First-principles data

Compound; Symmetry; System; Theory; Remark; Adsorption energy of HCOO by r2SCAN [eV]
BaSr2Au8Sn3; No. 58; slab: large; r²SCAN; −2.63 eV on another face; -2.99
Rb2Au12Sn7; No. 174; slab: large; r²SCAN; −1.64 eV on another face; -2.11